DFT results

DFT (PBE) run on Co3Al in P-3m1, -1% uniaxial strain along [11-20] finished: magnetic moment = 0.00 μB per atom
DFT (PBE) run on Hf5Mn2Bi in I4/mcm, #140 finished: cell volume per atom = 20.4 Å3/atom
PET-OMat-S (machine-learned potential) run on InScN2 in P3m1, #156 finished: bulk modulus = 128 GPa
rev-vdW-DF2 run on Sn2OH2 in C2/m, +1.5% biaxial strain in the (010) plane finished: computed E_gap = 0.40 eV
GFN1-xTB (tight binding) run on Al3PAs2 in P3m1, #156 finished: lowest zone-center optical phonon frequency (negative if imaginary) = 45.47 cm^-1
DFT (PBEsol) run on NaCsGeCl6 in F-43m, #216 finished: cell volume per atom = 29.3 Å3/atom
SCAN run on hexagonal Ni2In in P63/mmc (remark: doubtful: the average over energy may be far from the value at the Fermi level itself, and can even change the other way) finished: average DOS within approximately ±0.2 eV of the Fermi level = 0.651 states/eV per atom
PBE+D3(BJ) run on Ga8Se7S in Cm finished: cell volume per atom = 24.1 Å3/atom
RPBE run on cubic Rb2SnBr6, (110) plane strained biaxially by +1% finished: cell volume per atom = 42.9 Å3/atom
GFN1-xTB (tight binding) run on InAlPAs in R3m, -1.5% biaxial strain in the (0001) plane, other dimensions held finished: lowest zone-center optical phonon frequency (negative if imaginary) = -34.74 cm^-1
SevenNet-0 (machine-learned potential) run on Pt3PdGeSi3 in Pm, +3% biaxial strain in the (100) plane finished: cell volume per atom = 16.1 Å3/atom
DFT (PBEsol) run on Al2PAs in R3m, #160 (remark: without LO-TO splitting) finished: highest-frequency Γ mode without LO–TO splitting = 416 cm^-1